DFT results

According to r2SCAN, cubic diamond (Fd-3m) with 0.781% substitution of C by As (dopant density 1.4×10²¹ cm⁻³) (periodic array of neutral dopants, at the undoped r2SCAN lattice) (remark: not checked against measurements) has a calculated energy gap change attributable purely to doping-induced lattice strain of -0.039 eV.